{"formula": "bare wurtzite ZnO(10-10)", "case": "ligand transfer O* + SOBr2 → O-SOBr* + Br*, which hands Br to a top Zn atom (originally bonded to 3 O), 1.34 nm² cell", "xc": "r2SCAN+rVV10", "remark": "other bonds change too; the saddle covers only a later part of the step", "net Bader charge on the reacting Zn atom at the saddle point [e]": 1.26, "net Bader charge on the reacting O atom at the saddle point [e]": -1.33, "net Bader charge on the reacting S atom at the saddle point [e]": 2.30, "net Bader charge on the reacting Br atom at the saddle point [e]": -0.47}